First-principles data

ZnGe2I6 [Pm] | DFT-r2SCAN | ΔEf: -0.43 eV per atom
KMo3Se3 (potassium molybdenum selenide) [No. 176], (21-30) surface | r²SCAN+rVV10 | surface energy per unit area: 0.37 J/m²